{"compound": "SnGeSe2", "space_group": "Cmc21, #36", "system": "(110)-oriented surface, 12.5 Å film", "method": "r2SCAN", "electron affinity [eV]": 3.60}
{"compound": "Si", "system": "(001)-oriented surface, 5.4 Å film, hydrogen-capped", "method": "PBE", "electron affinity [eV]": 3.37}
{"compound": "YSc2N3", "space_group": "C2/m, #12", "system": "(010)-oriented surface, 9.9 Å film", "method": "PBE0", "electron affinity [eV]": 1.43}
{"compound": "GeS2", "space_group": "P42/nmc", "system": "sheet, 1 layer", "method": "HSE06@PBE", "electron affinity [eV]": 3.76}
{"compound": "Si2N2O", "system": "(010)-oriented slab, about 8 Å thick, with Sb for the outermost N", "method": "r²SCAN+D3(BJ)", "electron affinity [eV]": 2.67}
{"compound": "ZnGeN2", "space_group": "R3m, #160", "system": "(11-20)-oriented surface, 6.4 Å film", "method": "LDA+U", "electron affinity [eV]": 5.30}
{"compound": "Na2Bi2S3Te", "space_group": "Cm, #8", "system": "(010)-oriented surface, 6.3 Å film", "method": "LDA", "electron affinity [eV]": 4.40}
{"compound": "ZrSSe", "space_group": "Imma", "system": "(110) surface, 5.3 Å film", "method": "RPBE", "electron affinity [eV]": 4.44}
{"compound": "RbKBrI", "space_group": "P4/mmm, #123", "system": "(110)-oriented surface, 7.1 Å film", "method": "PBE+D3(BJ)", "electron affinity [eV]": 1.67}
{"compound": "Sc3Al2N5", "space_group": "C2/m, #12", "system": "(100)-oriented surface, 17.6 Å film", "method": "PBEsol", "electron affinity [eV]": 3.22}
{"compound": "hexagonal-diamond Ge", "space_group": "P63/mmc, #194", "system": "(11-20)-oriented surface, 4.0 Å film, hydrogen-capped", "method": "rSCAN", "electron affinity [eV]": 2.63}
{"compound": "AgInTe2", "space_group": "I-42d, #122", "system": "(110)-oriented surface, 9.3 Å film", "method": "PBE", "electron affinity [eV]": 4.18}